{"compound": "Pb2Cd3SnS6", "space_group": "P3m1", "method": "M11", "calculated electronic band gap [eV]": 4.4}